r2SCAN predicts that Zr2Mo2C3 (space group C2/m) has a V/N of 13.2 Å³ per atom.

r2SCAN predicts that the strontium silver selenide SrAg2Se2 (space group P-3m1) has a density of 6.17 g/cm³, an energy above the convex hull of competing phases of 1 meV atom⁻¹ and an E_coh of 3.55 eV per atom.

r²SCAN+D4 gives HfAsTe (space group Immm) a compression modulus of 91 GPa.

r²SCAN+U predicts that the radium cobalt fluoride RaCoF6 (space group R-3m) has a formation enthalpy of -2.77 eV per atom.

r2SCAN gives intermetallic HfTaRe (space group P4/nmm) (remark: the magnetic order is undecided) a net magnetic moment μ of 0.00 μB/atom.

r2SCAN gives the zirconium cobalt germanide ZrCoGe2 (space group Pbam) a rigidity modulus of 88 GPa and a Young's modulus E of 219 GPa.

r2SCAN predicts that YVFe11 (space group Imm2) has a net magnetic moment μ of 1.92 μB/atom.

r²SCAN+rVV10 predicts that the silver magnesium gallium selenide AgMg2GaSe4 (space group I-42m) has a net magnetic moment μ of 0.00 μB/atom.

HSE06+D3 gives P2O3F4 (space group Pcca) a calculated E_g (direct) of 7.85 eV, a density of 2.41 g/cm³ and an energy above the convex hull of competing phases of 4 meV atom⁻¹.

r²SCAN+U gives the copper manganese oxide Cu11Mn13O32 (space group C2/m) a compression modulus of 163 GPa.

HSE06 predicts that ZrPtPb (space group F-43m) has a calculated E_g (direct) of 2.04 eV.

r2SCAN gives intermetallic Zr2IrAl3 (space group R-3m) a V/N of 17.0 Å³ per atom.